{"compound": "CsIBrF", "space_group": "I4/mmm", "method": "PBEsol+D3(BJ)", "harmonic mean of the directional hole effective masses [m_0]": 1.828}
{"compound": "Ba2Cu2TeSe2", "space_group": "P-1", "method": "r2SCAN", "harmonic mean of the directional hole effective masses [m_0]": 0.522}
{"compound": "La₂O₆ScY", "space_group": "P2₁/c", "method": "PBEsol", "harmonic mean of the directional hole effective masses [m_0]": 1.788, "G_VRH [GPa]": 70.67, "isotropic Young's modulus in the Voigt–Reuss–Hill (VRH) scheme [GPa]": 184.2, "ν_VRH": 0.303, "polycrystalline longitudinal sound velocity [km/s]": 6.446}
{"compound": "Ba4SSe3", "space_group": "R-3m", "method": "r2SCAN+D4", "harmonic mean of the directional hole effective masses [m_0]": 0.564}
{"compound": "O₄Sn₃Zn", "space_group": "Amm2", "method": "BEEF-vdW", "harmonic mean of the directional hole effective masses [m_0]": 0.853}
{"compound": "Cs2SnCl3Br", "space_group": "I4mm", "method": "PBEsol", "harmonic mean of the directional hole effective masses [m_0]": 0.191, "G_VRH [GPa]": 6.98, "isotropic Young's modulus in the Voigt–Reuss–Hill (VRH) scheme [GPa]": 18.51, "elastic constant C11 [GPa]": 42.12, "elastic constant C12 [GPa]": 5.48}
{"compound": "Al₃As₅In₂", "space_group": "Cm", "method": "r2SCAN+rVV10", "harmonic mean of the directional hole effective masses [m_0]": 0.212}
{"compound": "As₃Ca₂Li₈P", "space_group": "Pm", "method": "r2SCAN", "harmonic mean of the directional hole effective masses [m_0]": 0.383, "energy relative to the composition-weighted average of CaLi₄P₂ and CaLi₄As₂ in their R3̄m forms [meV per atom]": 1.734}
{"compound": "As₂B₈BiP₂Sb₃", "space_group": "Pm", "method": "mBEEF", "harmonic mean of the directional hole effective masses [m_0]": 0.247}
{"compound": "MgLa2SiO6", "space_group": "I4/m", "method": "PBEsol", "harmonic mean of the directional hole effective masses [m_0]": 1.429}
{"compound": "Cl₂PtTe", "space_group": "P1̄", "method": "rVV10", "remark": "doubtful", "harmonic mean of the directional hole effective masses [m_0]": 1.281}
{"compound": "C₃LuN₆Sc", "space_group": "R3", "method": "HSE12s", "harmonic mean of the directional hole effective masses [m_0]": 1.104}